Cd2 Mg1 Te3 (Cc, No. 9), (010) slab, t_film = 20.6 Å
functional: r²SCAN
IP: 5.7 eV